With DFT-PBEsol, we obtain for Al2TiCa3O9 (P-3m1) a formation energy of -2.91 eV/atom.

Calculations on MnCs2F2I4 (I4/mmm) with BEEF-vdW yield a formation energy of -1.65 eV/atom.

With DFT-r2SCAN, we obtain for Ti4TaC5 (I4/m) a formation energy of -1.04 eV/atom.

Calculations on Cd5HgSe3Te3 (P3m1) with SevenNet-l3i5 (machine-learned potential) yield a formation energy of -0.47 eV/atom.